Calculated properties

[LDA (VWN)] FeCoGa [I4mm]: D(E) averaged from about 0.2 eV below to about 0.2 eV above E_F = 0.762 states/eV per atom, average v_F = 3.085 10⁵ m/s, spin polarization P close to the Fermi level = -37.75 %, largest atomic spin magnetic moment = 2.110 Bohr magnetons
[GGA-PBEsol] Si4CSn3 [Pmm2], -2% biaxial strain in the (001) plane: D(E) averaged from about 0.2 eV below to about 0.2 eV above E_F = 0.194 states/eV per atom, E_strain = 6.766 meV atom⁻¹, direction-averaged in-plane stress σ_ip (positive for tension) = -2.438 GPa
[LDA (VWN)] FeRhPdMn [I4̄m2, tetragonal]: D(E) averaged from about 0.2 eV below to about 0.2 eV above E_F = 0.863 states/eV per atom, average v_F = 2.793 10⁵ m/s, largest atomic spin magnetic moment = 3.120 Bohr magnetons
[r2SCAN+rVV10] KMn₂H₇ [Cmmm, orthorhombic]: D(E) averaged from about 0.2 eV below to about 0.2 eV above E_F = 0.151 states/eV per atom, spin polarization P close to the Fermi level = -20.15 %, largest atomic spin magnetic moment = 3.160 Bohr magnetons
[EV93] TaTiSi3C5 [Cm]: D(E) averaged from about 0.2 eV below to about 0.2 eV above E_F = 0.170 states/eV per atom
[WC] ordered BaZn₃.₅Cd₀.₅ [P4̄m2, tetragonal], +2% [110] uniaxial strain: D(E) averaged from about 0.2 eV below to about 0.2 eV above E_F = 0.694 states/eV per atom
[TPSS] V2Sn [I4/mmm]: D(E) averaged from about 0.2 eV below to about 0.2 eV above E_F = 0.691 states/eV per atom, average v_F = 3.194 10⁵ m/s
[r²SCAN] RuPt4Ni3 [I4/mmm]: D(E) averaged from about 0.2 eV below to about 0.2 eV above E_F = 1.197 states/eV per atom, spin polarization P close to the Fermi level = -47.64 %, G_H = 98.07 GPa, Hill-averaged Young's modulus = 256.3 GPa, elastic stiffness c11 = 306.2 GPa, elastic stiffness c12 = 181.4 GPa